DFT results

We ran revPBE on a two-dimensional (2D) nanosheet of MoS2 (isotropic in-plane strain of +1.6%) and found that its calculated band gap Eg is 1.5 eV. When orthorhombic Pb2BiTaO6 (Amm2, #38) is calculated with WC, the calculated band gap Eg is 1.7 eV.